Simulation summary

[DD-RSH-CAM] GeAsSe in Pnna, Si in an interstitial position (Siᵢ) (remark: a lower state may be missing; the guest may have taken a host atom's site; this method missed its lab check): (-2/0) thermodynamic transition level above the valence band edge = 1.80 eV, (-2/0) thermodynamic transition level below the conduction band edge = 0.66 eV
[ωB97X-D3(BJ)] gaseous Nb(OH)3Cl2: electric dipole moment = 1.81 D
[LAK on r²SCAN geometries] amorphous In-Ga-O with In:Ga = 1:2, O atom (bonded to 3 Ga; 1.68 Å from the defect) at an O vacancy with one H 3.4 Å away (charge +1; as H on metal; the missing O was bonded to 1 In and 3 Ga; the metals nearest to the vacant site are Ga at 1.8 Å, Ga at 2.0 Å, Ga at 2.2 Å, In at 2.7 Å and Ga at 3.3 Å) (remark: such values missed their lab check; a learned potential made the glass): C_Q(¹⁷O) = 6.41 MHz
[r2SCAN] amorphous Ga-Zn-O with Ga:Zn = 2:1, O atom (bonded to 3 Ga; 3.56 Å from the defect) at an O vacancy (charge 0; the missing O was bonded to 3 Ga; nearest metals Ga at 1.4 Å, Ga at 1.6 Å, Ga at 2.0 Å, Zn at 3.4 Å and Ga at 3.5 Å) (remark: not checked against measurements; a learned potential made the glass; with the core hole its sign may differ): ΔEB(O 1s, initial state) with respect to the pristine-film O average = -0.78 eV, initial-state O 1s core-level binding energy shift relative to the same atom in the defect-free structure = -0.27 eV